DFT results

IrZn<sub>2</sub>Ti in P4/mmm | GGA-PBEsol | D<sub>calc</sub>: 10.90 g/cc | mean nearest-neighbour distance: 2.600 Å | average distance from Ir to its 12 nearest neighbors: 2.722 Å | average distance from Zn to its 12 nearest neighbors: 2.722 Å